DFT results

hexagonal ZrHfInC [P-6m2], with the lattice vectors of ZrTiInC by LDA => calculated band gap 0.00 eV
SbVS4 [P-6m2] by PET-OMat-S (machine-learned potential) (remark: doubtful: it includes the strain energy of another functional's geometry) => ΔHf -0.27 eV per atom
Cu2AsF [P-4m2] by SevenNet-0 (machine-learned potential) (remark: doubtful: it relaxed to a cell whose proportions differ from the given one's by over 8%) => V/N 14.2 A^3/atom
trigonal WNbS3Te [P3m1] by PBE+D3(BJ) (remark: doubtful) => V/N 19.3 A^3/atom
rhombohedral InGaPAs [R3m], +1% biaxial strain parallel to (0001) by PBEsol => calculated band gap 0.00 eV
orthorhombic Ta2VRu3Si3 [Amm2] by PBEsol => V/N 14.0 A^3/atom
rock-salt ErP by TPSS (remark: not the ground state) => average DOS within approximately ±0.2 eV of the Fermi level 3.526 states/eV per atom, mean magnitude of the group velocity on the Fermi surface 0.588 10⁵ m/s, spin polarization near the Fermi level -95.10 %, largest on-site spin moment 2.666 μB [expt.: ordered moment 5.7 μB (for Er)]
monoclinic CrPtS4 [P2/m], +1% biaxial strain parallel to (100) by rVV10 => V/N 18.5 A^3/atom
cubic LiCrRu2 [Fm-3m] by PBE => average DOS within approximately ±0.2 eV of the Fermi level 0.823 states/eV per atom, mean magnitude of the group velocity on the Fermi surface 3.443 10⁵ m/s
tetragonal Pb4SSe3 [P4/mmm], -4.5% strain along the [001] axis, no transverse cell relaxation by r2SCAN => uniaxial normal stress (compression negative) -7.958 GPa
trigonal InGaAlSb3 [P3m1], +2.25% strain along the [1-100] axis, no transverse cell relaxation by HSE06 (remark: doubtful: it includes the strain energy of another functional's geometry) => E_strain 3.028 meV atom⁻¹
orthorhombic Hf3SiO8 [Amm2] by PBEsol => conduction-band effective mass 0.75 m0
monoclinic Zn3HgSe4 [Pm], -1.5% biaxial strain parallel to (010) by PBEsol => a-axis length 6.586 angstrom, b 4.115 angstrom, c-axis length 6.953 angstrom, crystallographic density Dx 6.279 g cm⁻³, average nearest-neighbor distance 2.450 angstrom, shortest Se–X distance (X in the first shell) 2.401 angstrom
tetragonal Co2Au [I4/mmm] by SevenNet-0 (machine-learned potential) => lowest q = 0 optical phonon frequency ν_opt (minus sign if imaginary) 82.24 cm-1
rhombohedral Cd2Zn3S4Se [R3m], pressurized to 0.5 GPa by r2SCAN+rVV10 => direction-averaged hole mass mh (harmonic mean) 0.364 m0
tetragonal LiAgCl2 [I4_1/amd] by rev-vdW-DF2 => calculated min. direct gap 3.293 eV